3C-silicon carbide, La substituting for C
functional: HSE06
d_NN(La–Si) at q = +2: 2.53 Å
off-centre displacement of the La atom at charge +2: 0.84 Å
d_NN(La–C) at q = +1: 2.53 Å
off-centre displacement of the La atom at charge +1: 0.82 Å
d_NN(La–C) at q = 0: 2.53 Å
off-centre displacement of the La atom at charge 0: 0.82 Å

zinc-blende GeSi [F-43m], La on Ge's site
functional: HSE06
d_NN(La–Si) at q = +1: 2.78 Å
off-centre displacement of the La atom at charge +1: 1.23 Å
d_NN(La–Si) at q = 0: 2.79 Å
off-centre displacement of the La atom at charge 0: 1.20 Å
d_NN(La–Si) at q = -1: 2.79 Å
off-centre displacement of the La atom at charge -1: 1.18 Å